Within r2SCAN, Sb_Se (site 2 of 3) in Cd2Zn4S3Se3 (space group Pm, No. 6) (1 out of 6) (remark: doubtful) is found to have a net spin magnetic moment per cell of 0.333 μB and a maximum site-projected spin moment of 0.089 μB.
The (100) surface of KHSe3 (space group P-1) (18.9 Å film) was studied in BEEF-vdW, where its EA equals 4.00 eV.